compound & space group & case & functional & remark & result \\
\hline
PbGeO2 & Cmc2_1 & - & LDA & doubtful & hole eff. mass (directional harmonic avg.) 2.117 m₀ \\
Hf2ZrS3Se3 & P3m1 & (0001)-plane biaxial strain: +1.5% & rev-vdW-DF2 & - & hole eff. mass (directional harmonic avg.) 0.258 m₀; strain-induced change in total energy 4.612 meV per atom; mean in-plane stress σ∥ (positive = tensile) 2.127 GPa \\
InAl2P3 & P3m1 & -3.6% biaxial strain in the (0001) plane & r2SCAN & - & hole eff. mass (directional harmonic avg.) 0.339 m₀; strain-induced change in total energy 33.84 meV per atom; mean in-plane stress σ∥ (positive = tensile) -7.102 GPa \\
Mg2Zn4S5Se & P3m1 & - & PBE & - & hole eff. mass (directional harmonic avg.) 0.652 m₀ \\
NaLiNb2O6 & R3 & - & PBEsol & - & hole eff. mass (directional harmonic avg.) 2.544 m₀ \\
GeSc2S4 & I-4m2 & - & GLLB-SC & - & hole eff. mass (directional harmonic avg.) 0.182 m₀ \\
ScGa3O6 & Cm & +3% biaxial strain in the (001) plane, other dimensions held & PBEsol & doubtful & hole eff. mass (directional harmonic avg.) 3.113 m₀ \\
BiSbSe3 & - & sheet & PBE & - & hole eff. mass (directional harmonic avg.) 0.639 m₀ \\